Q: What does HSE06 ΔSCF on r2SCAN geometries give for amorphous In-Ga-Zn-O (In:Ga:Zn = 3:1:2) (free of defects) (remark: such values missed their lab check; a learned potential made the glass)?
A: The change in the mean binding-energy difference O 1s less Ga 2p (relative to crystalline β-Ga2O3, mean over 7 quenched samples) is -0.39 eV, the change in the mean binding-energy difference O 1s less Ga 2p (relative to crystalline β-Ga2O3, lowest of 7 quenched samples) is -0.48 eV, the change in the mean binding-energy difference O 1s less Ga 2p (relative to crystalline β-Ga2O3, highest of 7 quenched samples) is -0.30 eV, the 1 × standard deviation of the change in the average binding-energy difference, O 1s minus Ga 2p, over 7 melt-quenched models is 0.07 eV, the change in the mean binding-energy difference O 1s less In 3d (relative to crystalline In2O3, mean over 7 quenched samples) is -0.01 eV and the change in the mean binding-energy difference O 1s less In 3d (relative to crystalline In2O3, lowest of 7 quenched samples) is -0.08 eV.

Q: What does LAK ΔSCF on r2SCAN geometries give for Ga2O3 in the amorphous phase (melt-quench model no. 2, without defects) (remark: such values missed their lab check; a learned potential made the glass)?
A: The change in mean [BE(O 1s) − BE(Ga 2p)] vs. crystalline β-Ga2O3 is -0.10 eV.

Task: estimate the LAK ΔSCF on r2SCAN geometries result for amorphous gallium zinc oxide with an atomic Ga:Zn ratio of 1:1 (melt-quench model no. 1, without defects) (remark: such values missed their lab check; a learned potential made the glass).
Answer: change in mean [BE(O 1s) − BE(Ga 2p)] vs. crystalline β-Ga2O3 -0.10 eV and shift in the average binding-energy separation (O 1s minus Zn 2p) with respect to crystalline ZnO -0.18 eV

Q: What does LAK ΔSCF on r2SCAN geometries give for amorphous InGaZnO4 of low density (5.24 g/cm³) (defect-free) (remark: such values missed their lab check; a learned potential made the glass)?
A: The change in the mean binding-energy difference O 1s less Ga 2p (relative to crystalline β-Ga2O3, mean over 8 quenched samples) is -0.20 eV, the change in the mean binding-energy difference O 1s less Ga 2p (relative to crystalline β-Ga2O3, lowest of 8 quenched samples) is -0.26 eV, the change in the mean binding-energy difference O 1s less Ga 2p (relative to crystalline β-Ga2O3, highest of 8 quenched samples) is -0.10 eV, the 1 × standard deviation of the change in the average binding-energy difference, O 1s minus Ga 2p, over 8 melt-quenched models is 0.05 eV, the change in the mean binding-energy difference O 1s less In 3d (relative to crystalline In2O3, mean over 8 quenched samples) is 0.16 eV and the change in the mean binding-energy difference O 1s less In 3d (relative to crystalline In2O3, lowest of 8 quenched samples) is 0.01 eV.

Task: estimate the r2SCAN ΔSCF result for amorphous In-Ga-Zn-O (In:Ga:Zn = 2:2:1) (free of defects) (remark: such values missed their lab check; a learned potential made the glass).
Answer: change in the mean binding-energy difference O 1s less Ga 2p (relative to crystalline β-Ga2O3, mean over 8 quenched samples) -0.31 eV, change in the mean binding-energy difference O 1s less Ga 2p (relative to crystalline β-Ga2O3, lowest of 8 quenched samples) -0.42 eV, change in the mean binding-energy difference O 1s less Ga 2p (relative to crystalline β-Ga2O3, highest of 8 quenched samples) -0.23 eV, 1 × standard deviation of the change in the average binding-energy difference, O 1s minus Ga 2p, over 8 melt-quenched models 0.05 eV, change in the mean binding-energy difference O 1s less In 3d (relative to crystalline In2O3, mean over 8 quenched samples) 0.08 eV and change in the mean binding-energy difference O 1s less In 3d (relative to crystalline In2O3, lowest of 8 quenched samples) -0.02 eV